Computed values

F-decorated O vacancy near the interface of amorphous ZrO₂ on amorphous Al₂O₃, 5.2 Å into the amorphous Al2O3 from interface 1 by HSE06 (remark: one site in one model; a metastable level; the glass itself may hold the carrier; involves a charge at which the stack's own anions bond to each other; this method missed its lab check) → trap energy ET − EV for the +3/+2 transition, with respect to the a-ZrO₂ valence band 0.90 eV